DFT results

formula  theory  Cl–Si bond length in the adsorbate [Å]
SiCl4 adsorbed on Si-terminated IrSi(011) (axes b < a < c)  rev-vdW-DF2  2.04